{"compound": "HgCdC4N4S4", "space_group": "I-4", "system": "-1.5% uniaxial strain along [100]", "method": "GGA-PBEsol", "remark": "doubtful: the cell isn't fully relaxed", "average volume per atom [Å^3/atom]": 21.3}